Computed values

| compound | system | theory | remark | result |
|---|---|---|---|---|
| NH3 on acac-precovered Ir(111) (1.9 acac/nm²) | 1.61 nm² cell, acac: acetylacetonate | rev-vdW-DF2 | this method missed its lab check on clean surfaces | adsorption energy (negative if bound) -1.40 eV |
| amorphous InGaZnO4 of low density (4.75 g/cm³) | In atom (bonded to 4 O at 2.03 to 2.08 Å), defect-free, quenched sample 6 | r²SCAN | such values missed their lab check, which had only other elements; a learned potential made the glass; the sign means little, as η is near 1 | quadrupole coupling C_Q of ¹¹⁵In -100 MHz; field-gradient asymmetry η 0.94 |